First-principles data

| formula | space group | system | method | remark | result | expt. |
|---|---|---|---|---|---|---|
| CdZn4Te5 | I-4 | - | DFT (r2SCAN) | - | shear modulus 22 GPa; Young's modulus 58 GPa | - |
| barium strontium beryllium oxide Ba$_{2}$Sr$_{2}$BeO$_{5}$ | P$\bar{1}$, no. 2 | - | DFT (r2SCAN) | - | volume 16.4 Å³/atom | - |
| Mo5O14 | P2/m | - | r2SCAN+U | - | formation energy -1.91 eV/atom | - |
| molybdenum iron aluminum silicide MoFe$_{3}$Al$_{6}$Si$_{2}$ | R$\bar{3}$m, no. 166 | (21$\bar{3}$1) surface | DFT (r2SCAN) | - | surface energy 1.63 J/m2 | - |
| CKN | Cc, no. 9 | - | DFT (r2SCAN) | - | shear modulus 4 GPa; Young's modulus 11 GPa | - |
| Cs4GeSi3 | P-43n | - | hybrid DFT (HSE06) | - | calculated band gap 2.12 eV | - |
| lithium manganese oxide LiMn$_{2}$O$_{4}$ | P2$_{1}$3, no. 198 | - | r2SCAN+U | the magnetic order is undecided | magnetic moment 0.29 μB/atom | - |
| lanthanum scandium aluminum oxide La$_{3}$Sc$_{2}$AlO$_{9}$ | P$\bar{1}$, no. 2 | - | DFT (r2SCAN) | - | formation energy -3.75 eV/atom | - |
| nickel platinum oxide Ni$_{2}$PtO$_{4}$ | Cmmm, no. 65 | - | r2SCAN+U | - | volume 10.9 Å³/atom | - |
| calcium phosphide Ca$_{5}$P$_{3}$ | P6$_{3}$/mcm, no. 193 | - | r2SCAN+rVV10, harmonic | - | lowest optical phonon at Γ (negative if imaginary) by r2SCAN -31 cm⁻¹; highest phonon at Γ without the LO shift by r2SCAN 303 cm⁻¹; lowest phonon among the waves that double the cell (negative if imaginary) by r2SCAN -20 cm⁻¹; most imaginary phonon (negative, or 0 if there is none) by r2SCAN -31 cm⁻¹; top of the phonon spectrum by r2SCAN 333 cm⁻¹ | - |
| Mn-Co-Al compound MnCo$_{3}$Al$_{4}$ | P4/mmm, no. 123 | - | DFT (r2SCAN) | - | gain of a spin spiral over the lowest collinear order 0.0 meV per magnetic atom; twist of the spin spiral 0 ° per nm; angle from collinear of the spiral's nearest spins that turn 0.00 °; share of a twist's cost that competing couplings take away 15 % | - |
| copper chromium oxide CuCr$_{2}$O$_{4}$ | I4$_{1}$/amd, no. 141 | - | r2SCAN+U | - | formation energy -1.92 eV/atom | formation enthalpy -1293.3 kJ/mol (tetragonal, 298 K) |
| copper cadmium oxide CuCdO$_{2}$ | I4$_{1}$/amd, no. 141 | - | DFT (r2SCAN) | - | density 7.33 g/cm³; energy above competing phases 89 meV/atom; cohesive energy 3.59 eV/atom | - |
| monoclinic FeO$_{6}$Sr$_{2}$W | - | - | r2SCAN+U | - | formation energy -2.68 eV/atom | - |
| NbVO5 | Pc | - | DFT (r2SCAN) | - | density 4.50 g/cm³; energy above competing phases 124 meV/atom; cohesive energy 6.21 eV/atom | - |
| O$_{6}$TcTe$_{2}$ | Pmmn, no. 59 | - | hybrid DFT (HSE06) | - | calculated least direct gap 2.51 eV | - |
| barium copper gallium phosphide BaCuGaP$_{2}$ | P3m1, no. 156 | - | DFT (r2SCAN) | - | magnetic moment 0.00 μB/atom | - |
| lanthanum zirconium titanium nitride LaZr$_{2}$TiN$_{5}$ | P2$_{1}$, no. 4 | - | DFT (r2SCAN) | - | formation energy -1.72 eV/atom | - |
| bismuth antimonide Bi$_{2}$Sb | P$\bar{3}$m1, no. 164 | - | r2SCAN+rVV10 | - | shear modulus 20 GPa; Young's modulus 50 GPa | - |
| Ba2LaGaS5 | Pnma | - | DFT (r2SCAN) | - | density 4.53 g/cm³; cohesive energy 4.94 eV/atom | - |
| titanium tungsten oxide Ti$_{2}$WO$_{6}$ | P2/m, no. 10 | - | r2SCAN+U | - | largest atomic moment 0.87 μB; magnetisation 0.00 T; lead of parallel spins over the best other order -115 meV per magnetic atom | - |
| ordered MgTe$_{0.25}$Se$_{0.75}$ | R3m, no. 160 | - | hybrid DFT (HSE06) | - | calculated band gap 2.46 eV | - |
| vanadium silver arsenide VAg$_{2}$As$_{2}$ | C2/m, no. 12 | - | r2SCAN+rVV10 | the magnetic order is undecided | magnetic moment 0.23 μB/atom | - |
| vanadium indium antimonide V$_{6}$InSb | Pm$\bar{3}$, no. 200 | - | DFT (r2SCAN) | - | bulk modulus 114 GPa | - |
| LiMnAs | P4/nmm | transition: Néel | HSE06 fit to orders | - | mean-field Néel temperature by the fit to orders in HSE06 1446 K; Curie-Weiss temperature by the fit to orders in HSE06 -2363 K; magnon bandwidth by the fit to orders in HSE06 164 meV; magnon speed by the fit to orders in HSE06 44.7 km/s | - |
| h-BN | P63/mmc | - | hybrid DFT (HSE06) | - | calculated band gap 5.52 eV | band gap 5.8 eV (hexagonal, direct) |
| CoSb$_{2}$Te$_{5}$ | C2/m, no. 12 | - | r2SCAN+rVV10 | - | volume 29.1 Å³/atom | - |
| ordered PrB$_{2}$O$_{4}$I$_{0.5}$Cl$_{0.5}$ | P1, no. 1 | - | r2SCAN+rVV10 | - | density 4.50 g/cm³; energy above competing phases 38 meV/atom | - |
| CdLi$_{5}$Mn$_{4}$Rb$_{5}$Se$_{10}$ | Cm, no. 8 | - | hybrid DFT (HSE06) | - | calculated least direct gap 2.94 eV | - |
| Pb$_{2}$PoS | R$\bar{3}$m, no. 166 | - | DFT (r2SCAN) | - | formation energy -0.44 eV/atom | - |
| Cr-Ni-Ga compound Cr$_{4}$NiGa$_{3}$ | P$\bar{4}$m2, no. 115 | - | DFT (r2SCAN) | - | shear modulus 59 GPa; Young's modulus 149 GPa | - |
| F$_{6}$HNaTi | P$\bar{1}$, no. 2 | - | DFT (r2SCAN) | - | density 2.43 g/cm³; energy above competing phases 46 meV/atom; cohesive energy 4.56 eV/atom | - |